Calculated properties

DFT-r2SCAN predicts that Co on the Al site at the CSL interface between Al-terminated θ-CuAl₂(001) and O-terminated α-quartz SiO₂(0001) (1 solute per 1.08 nm², 3:5 surface unit cell match, twist angle 15°, SiO₂ strain 3.5% and -0.4%) (remark: not checked against measurements; an idealized interface, with no sites tried inside the SiO2; the partner has distorted; the fracture surfaces are metastable; may depend strongly on the coverage; the conductor would break within itself first; the bare oxygen-rich face may have a lower form) has a substitutional-solute segregation energy to the CuAl₂ fracture surface from bulk CuAl₂ (negative for favorable segregation) of -0.35 eV.
DFT-r2SCAN predicts that Si substituting for Al at the metastable form of the coincidence interface of Al-terminated θ-CuAl2(001) with Ta-terminated WC-type TaN(0001) (one solute atom per 1.08 nm², matched at 3:15 surface cells, rotated by 15°, TaN strained by 0.1% and -3.7%) (remark: not checked against measurements; an idealized interface, with no sites tried inside the TaN; the clean interface may be only metastable; the fracture surfaces are metastable; the host has moments that may be an artifact; the conductor would break within itself first) has a FS segregation energy on the TaN side of the fracture with respect to substitutional solute in bulk CuAl₂ (negative favors segregation) of -1.18 eV.